Computed values

PET-OMAD-S (machine-learned potential) gives Ca₃SiS (Pm3̄m) a bulk modulus B_0 of 45 GPa.